Simulation summary

1. Ce2Te4O11Cl2 (P-1): DFT (r2SCAN) formation energy from the elements -1.88 eV/atom
2. MgPd8Sn2 (Immm): DFT (r2SCAN) Im ε_inter at ħω = 3 eV 9.3, Im ε_inter at ħω = 5 eV 5.3